Crystal  Space group  Functional  Plasma frequency [eV]  Fermi-surface rms average of v_F [×10⁵ m/s]  ρ_0 × λ [×10⁻¹⁶ Ω m²]  Minimum plasma frequency [eV]  Maximum plasma frequency [eV]  ρλ product along the best axis [×10⁻¹⁶ Ω m²]
CoFeS4  P21/c  r2SCAN  1.14  1.55  69.2  0.86  1.47  44.4
tetragonal HfMgLa2  #123  r2SCAN  3.87  4.15  14.5  2.75  4.33  11.8
tetragonal GaSc  #141  r2SCAN  3.06  3.18  18.1  2.29  3.38  15.1
tetragonal AlPd9Hf2  #123  r2SCAN  3.07  5.15  30.0  2.85  3.17  27.7